{"compound": "C2H2(ads) → 2 CH(ads) on Rh(111) with 4.0 preadsorbed N atoms per nm²", "system": "cell cross-section 1.01 nm^2", "method": "harmonic transition-state theory on rev-vdW-DF2", "remark": "this method missed its lab check on clean surfaces' barriers; the saddle has no imaginary mode on a rigid slab; DFT didn't follow the whole path", "log₁₀ of the forward rate constant kf (s⁻¹) at 200 °C": 6.4, "log₁₀ of the forward rate constant kf (s⁻¹) at 300 °C": 7.5, "log₁₀ of the forward rate constant kf (s⁻¹) at 400 °C": 8.3, "log₁₀(k_−1/s⁻¹), reverse step, per site with θ = 1 for each reacting adsorbate, T = 300 °C": 5.9}
{"compound": "the reaction CH2NCH* → CHNCH* + H* on Si-terminated tetragonal MoSi2(112)", "method": "harmonic transition-state theory on RPBE//rev-vdW-DF2", "remark": "the surface itself rearranges; the barrier may be too low, as DFT didn't follow the whole path", "log₁₀ of the forward rate constant kf (s⁻¹) at 200 °C": -2.0, "log₁₀ of the forward rate constant kf (s⁻¹) at 300 °C": 0.7, "log₁₀ of the forward rate constant kf (s⁻¹) at 400 °C": 2.5, "log₁₀(k_−1/s⁻¹), reverse step, per site with θ = 1 for each reacting adsorbate, T = 300 °C": 4.0}
{"compound": "HCOOH* dissociation to COOH* + H* on F/Ir(111) with 11.6 F atoms/nm²", "system": "cell cross-section 1.03 nm^2", "method": "harmonic transition-state theory on optB88-vdW//rev-vdW-DF2", "remark": "the same calculation in rev-vdW-DF2 missed its lab check on clean surfaces' barriers", "log₁₀ of the forward rate constant kf (s⁻¹) at 200 °C": 3.4, "log₁₀ of the forward rate constant kf (s⁻¹) at 300 °C": 5.0, "log₁₀ of the forward rate constant kf (s⁻¹) at 400 °C": 6.1, "log₁₀(k_−1/s⁻¹), reverse step, per site with θ = 1 for each reacting adsorbate, T = 300 °C": 3.2}
{"compound": "Co(CH2CHCH2)(CO)3* → Co(CO)3* + CH2CHCH2* on Si-terminated CoSi2(111)", "method": "harmonic transition-state theory on RPBE//rev-vdW-DF2", "remark": "an adsorbed state has a lower form, perhaps behind a barrier; DFT didn't follow the whole path; the reactant is unbound in this method, so this means little", "log₁₀ of the forward rate constant kf (s⁻¹) at 200 °C": 1.2, "log₁₀ of the forward rate constant kf (s⁻¹) at 300 °C": 3.2, "log₁₀ of the forward rate constant kf (s⁻¹) at 400 °C": 4.6}
{"compound": "the reaction Si2H6* → SiH3SiH2* + H* on Ru(0001) precovered with 1.9 acac per nm²", "system": "1.59 nm² cell, acac: acetylacetonate", "method": "harmonic transition-state theory on r²SCAN+rVV10//rev-vdW-DF2", "remark": "the same calculation in rev-vdW-DF2 missed its lab check on clean surfaces' barriers; an adsorbate has partly split; it may split as it lands", "log₁₀ of the forward rate constant kf (s⁻¹) at 200 °C": 13.0, "log₁₀ of the forward rate constant kf (s⁻¹) at 300 °C": 13.0, "log₁₀ of the forward rate constant kf (s⁻¹) at 400 °C": 13.1}
{"compound": "MoCl5* dissociation to MoCl4* + Cl* on H/Mo(110) with 5.3 H atoms/nm²", "system": "cell cross-section 1.12 nm^2", "method": "harmonic transition-state theory on r²SCAN+rVV10//rev-vdW-DF2", "remark": "the same calculation in rev-vdW-DF2 missed its lab check on clean surfaces' barriers; it may split as it lands; may be too fast, as any rise to the separated fragments isn't counted; further bonds break past the saddle", "log₁₀ of the forward rate constant kf (s⁻¹) at 200 °C": 12.2, "log₁₀ of the forward rate constant kf (s⁻¹) at 300 °C": 12.2, "log₁₀ of the forward rate constant kf (s⁻¹) at 400 °C": 12.2}
{"compound": "Mo(OH)Cl* decomposition to Mo(OH)* + Cl* over Mo/N-terminated β-Mo2N(001)", "method": "harmonic transition-state theory on r²SCAN+rVV10//rev-vdW-DF2", "remark": "the same calculation in rev-vdW-DF2 missed its lab check on barriers", "log₁₀ of the forward rate constant kf (s⁻¹) at 200 °C": 5.9, "log₁₀ of the forward rate constant kf (s⁻¹) at 300 °C": 7.4, "log₁₀ of the forward rate constant kf (s⁻¹) at 400 °C": 8.4, "log₁₀(k_−1/s⁻¹), reverse step, per site with θ = 1 for each reacting adsorbate, T = 300 °C": 9.7}
{"compound": "PO_ad → O_ad + P_ad on RhSi(011) (MnP-type, Si-terminated, axes b < a < c)", "method": "harmonic transition-state theory on optB88-vdW//rev-vdW-DF2", "remark": "the same calculation in rev-vdW-DF2 missed its lab check on barriers", "log₁₀ of the forward rate constant kf (s⁻¹) at 200 °C": 2.1, "log₁₀ of the forward rate constant kf (s⁻¹) at 300 °C": 4.1, "log₁₀ of the forward rate constant kf (s⁻¹) at 400 °C": 5.5, "log₁₀(k_−1/s⁻¹), reverse step, per site with θ = 1 for each reacting adsorbate, T = 300 °C": 10.7}
{"compound": "surface reaction SiHN(C(CH3)(NCH3))(CH3)(ads) → Me-amd(ads) + SiH(ads) on NiSi2(111) (Si termination)", "system": "Me-amd: N,N'-dimethylacetamidinate", "method": "harmonic transition-state theory on RPBE//rev-vdW-DF2", "remark": "the barrier may be too low, as DFT didn't follow the whole path", "log₁₀ of the forward rate constant kf (s⁻¹) at 200 °C": 8.8, "log₁₀ of the forward rate constant kf (s⁻¹) at 300 °C": 9.7, "log₁₀ of the forward rate constant kf (s⁻¹) at 400 °C": 10.3, "log₁₀(k_−1/s⁻¹), reverse step, per site with θ = 1 for each reacting adsorbate, T = 300 °C": 7.9}
{"compound": "elementary step SiClCH3* + * → SiCH3* + Cl* on C54-TiSi2(111) with Si termination", "method": "harmonic transition-state theory on rev-vdW-DF2", "remark": "this method missed its lab check on barriers", "log₁₀ of the forward rate constant kf (s⁻¹) at 200 °C": 8.2, "log₁₀ of the forward rate constant kf (s⁻¹) at 300 °C": 9.0, "log₁₀ of the forward rate constant kf (s⁻¹) at 400 °C": 9.6, "log₁₀(k_−1/s⁻¹), reverse step, per site with θ = 1 for each reacting adsorbate, T = 300 °C": 9.7}
{"compound": "SiBr3I(ads) → SiBr3(ads) + I(ads) on Si-terminated tetragonal WSi2(112)", "method": "harmonic transition-state theory on r²SCAN+rVV10//rev-vdW-DF2", "remark": "the same calculation in rev-vdW-DF2 missed its lab check on barriers; an adsorbate has partly split", "log₁₀ of the forward rate constant kf (s⁻¹) at 200 °C": 9.1, "log₁₀ of the forward rate constant kf (s⁻¹) at 300 °C": 9.6, "log₁₀ of the forward rate constant kf (s⁻¹) at 400 °C": 10.0}
{"compound": "reaction SiH3OCH(CH2N(CH3)2)(CH3)* → SiH2OCH(CH2N(CH3)2)(CH3)* + H* on Ni/Si-terminated NiSi(010) (axes b < a < c)", "method": "harmonic transition-state theory on RPBE//rev-vdW-DF2", "remark": "it probably has a faster way to split; the reactant is unbound in this method, so this means little", "log₁₀ of the forward rate constant kf (s⁻¹) at 200 °C": 12.7, "log₁₀ of the forward rate constant kf (s⁻¹) at 300 °C": 12.8, "log₁₀ of the forward rate constant kf (s⁻¹) at 400 °C": 12.9}
{"compound": "surface reaction Al(CH3)3(ads) → Al(CH3)2(ads) + CH3(ads) on Al/Sc-terminated Al3Sc(111) with preadsorbed Sc at a coverage of 10.3 nm⁻²", "system": "cell cross-section 1.16 nm^2", "method": "harmonic transition-state theory on rev-vdW-DF2", "remark": "this method missed its lab check on clean surfaces' barriers; the surface itself rearranges; the program warned about an electronic state; the barrier may be too high, as the path starts above the reactants' lowest state; may be too fast, as any rise to the separated fragments isn't counted", "log₁₀ of the forward rate constant kf (s⁻¹) at 200 °C": 8.5, "log₁₀ of the forward rate constant kf (s⁻¹) at 300 °C": 9.4, "log₁₀ of the forward rate constant kf (s⁻¹) at 400 °C": 10.0}
{"compound": "H loss from CH2NCH* to give CH2NC* and H* on the N-terminated (10-11) facet of epsilon-TaN", "method": "harmonic transition-state theory on rev-vdW-DF2", "remark": "this method missed its lab check on barriers; the barrier may be too low, as DFT didn't follow the whole path", "log₁₀ of the forward rate constant kf (s⁻¹) at 200 °C": 1.4, "log₁₀ of the forward rate constant kf (s⁻¹) at 300 °C": 3.5, "log₁₀ of the forward rate constant kf (s⁻¹) at 400 °C": 5.0, "log₁₀(k_−1/s⁻¹), reverse step, per site with θ = 1 for each reacting adsorbate, T = 300 °C": 4.4}
{"compound": "the reaction AlH3Cl* → AlH3* + Cl* on W(110)", "method": "harmonic transition-state theory on optB88-vdW//rev-vdW-DF2", "remark": "the same calculation in rev-vdW-DF2 missed its lab check on barriers", "log₁₀ of the forward rate constant kf (s⁻¹) at 200 °C": 8.3, "log₁₀ of the forward rate constant kf (s⁻¹) at 300 °C": 9.1, "log₁₀ of the forward rate constant kf (s⁻¹) at 400 °C": 9.7, "log₁₀(k_−1/s⁻¹), reverse step, per site with θ = 1 for each reacting adsorbate, T = 300 °C": 9.2}
{"compound": "the reaction SiHF2* → SiF2* + H* on Si-terminated IrSi(011) (axes b < a < c)", "method": "harmonic transition-state theory on r²SCAN+rVV10//rev-vdW-DF2", "remark": "the same calculation in rev-vdW-DF2 missed its lab check on barriers; the barrier may be far too high, as the path may not begin at the reactant's lowest pose", "log₁₀ of the forward rate constant kf (s⁻¹) at 200 °C": 7.7, "log₁₀ of the forward rate constant kf (s⁻¹) at 300 °C": 8.5, "log₁₀ of the forward rate constant kf (s⁻¹) at 400 °C": 9.1, "log₁₀(k_−1/s⁻¹), reverse step, per site with θ = 1 for each reacting adsorbate, T = 300 °C": 5.0}
{"compound": "cleavage of CH2CCH2* into CH2C* and CH2* on δ-Ni2Si(100) terminated by Ni (axis convention b < a < c)", "method": "harmonic transition-state theory on RPBE//rev-vdW-DF2", "log₁₀ of the forward rate constant kf (s⁻¹) at 200 °C": 1.5, "log₁₀ of the forward rate constant kf (s⁻¹) at 300 °C": 3.4, "log₁₀ of the forward rate constant kf (s⁻¹) at 400 °C": 4.7, "log₁₀(k_−1/s⁻¹), reverse step, per site with θ = 1 for each reacting adsorbate, T = 300 °C": 7.0, "base-10 logarithm of the reactive sticking coefficient at 300 °C": -6.7}
{"compound": "TiH(NH2)Cl* → TiHCl* + NH2* on N/Ti-terminated TiN(100)", "method": "harmonic transition-state theory on RPBE//rev-vdW-DF2", "log₁₀ of the forward rate constant kf (s⁻¹) at 200 °C": -3.9, "log₁₀ of the forward rate constant kf (s⁻¹) at 300 °C": -1.0, "log₁₀ of the forward rate constant kf (s⁻¹) at 400 °C": 1.0, "log₁₀(k_−1/s⁻¹), reverse step, per site with θ = 1 for each reacting adsorbate, T = 300 °C": 9.7}
{"compound": "the reaction CoCp(CO)2* + O* → CoCp(CO)* + CO2* on Co(0001)", "method": "harmonic transition-state theory on RPBE//rev-vdW-DF2", "remark": "only an estimate, as no saddle converged", "common logarithm of the rate constant of the forward reaction in s⁻¹ per site, at 200 °C and unit coverages": 6.5, "common logarithm of the rate constant of the forward reaction in s⁻¹ per site, at 300 °C and unit coverages": 7.7, "common logarithm of the rate constant of the forward reaction in s⁻¹ per site, at 400 °C and unit coverages": 8.6, "log₁₀(k_−1/s⁻¹), reverse step, per site with θ = 1 for each reacting adsorbate, T = 300 °C": 4.3}
{"compound": "Al(CH3)Cl2* → AlCl2* + CH3* step on the Al-terminated (110) facet of γ-TiAl", "method": "harmonic transition-state theory on rev-vdW-DF2", "remark": "this method missed its lab check on barriers", "log₁₀ of the forward rate constant kf (s⁻¹) at 200 °C": 8.3, "log₁₀ of the forward rate constant kf (s⁻¹) at 300 °C": 9.0, "log₁₀ of the forward rate constant kf (s⁻¹) at 400 °C": 9.5, "log₁₀(k_−1/s⁻¹), reverse step, per site with θ = 1 for each reacting adsorbate, T = 300 °C": 11.0, "base-10 logarithm of the reactive sticking coefficient at 300 °C": 0.0}
{"compound": "SiC* → C* + Si* on Al/Ir-terminated IrAl(110)", "method": "harmonic transition-state theory on rev-vdW-DF2", "remark": "this method missed its lab check on barriers", "log₁₀ of the forward rate constant kf (s⁻¹) at 200 °C": 7.6, "log₁₀ of the forward rate constant kf (s⁻¹) at 300 °C": 8.6, "log₁₀ of the forward rate constant kf (s⁻¹) at 400 °C": 9.2, "log₁₀(k_−1/s⁻¹), reverse step, per site with θ = 1 for each reacting adsorbate, T = 300 °C": 6.3}
{"compound": "the reaction CH2CC* → CHCC* + H* on Sc/Si-terminated ScSi(010) (axes c < a < b)", "method": "harmonic transition-state theory on r²SCAN+rVV10//rev-vdW-DF2", "remark": "the same calculation in rev-vdW-DF2 missed its lab check on barriers", "log₁₀ of the forward rate constant kf (s⁻¹) at 200 °C": 1.0, "log₁₀ of the forward rate constant kf (s⁻¹) at 300 °C": 3.2, "log₁₀ of the forward rate constant kf (s⁻¹) at 400 °C": 4.8}
{"compound": "the reaction Al(N(CH3)2)Cl* → AlCl* + N(CH3)2* on Al-terminated Al3Ta(110)", "method": "harmonic transition-state theory on rev-vdW-DF2", "remark": "this method missed its lab check on barriers", "log₁₀ of the forward rate constant kf (s⁻¹) at 200 °C": 1.6, "log₁₀ of the forward rate constant kf (s⁻¹) at 300 °C": 3.7, "log₁₀ of the forward rate constant kf (s⁻¹) at 400 °C": 5.1, "log₁₀(k_−1/s⁻¹), reverse step, per site with θ = 1 for each reacting adsorbate, T = 300 °C": 9.2}
{"compound": "SiH2SiH2* → 2 SiH2* on Si-terminated TaSi2(10-12)", "method": "harmonic transition-state theory on rev-vdW-DF2", "remark": "this method missed its lab check on barriers; an adsorbate has partly split", "log₁₀ of the forward rate constant kf (s⁻¹) at 200 °C": 9.8, "log₁₀ of the forward rate constant kf (s⁻¹) at 300 °C": 10.3, "log₁₀ of the forward rate constant kf (s⁻¹) at 400 °C": 10.6}